Q: What does DD-RSH-CAM give for La incorporated on the Nb sublattice in B-niobium pentoxide [C2/c] (remark: this charge state isn't settled)?
A: The distance from the La atom to its nearest neighbour, O (charge +4) is 2.26 Å and the displacement of the La atom from the lattice site (charge +4) is 0.80 Å.

Task: estimate the DD-RSH-CAM result for La incorporated on the Sn sublattice in inverse spinel zinc orthostannate [P4₁22].
Answer: distance from the La atom to its nearest neighbour, O (charge +1) 2.31 Å, displacement of the La atom from the lattice site (charge +1) 0.16 Å, distance from the La atom to its nearest neighbour, O (charge 0) 2.23 Å, displacement of the La atom from the lattice site (charge 0) 0.21 Å, distance from the La atom to its nearest neighbour, O (charge -1) 2.25 Å and displacement of the La atom from the lattice site (charge -1) 0.24 Å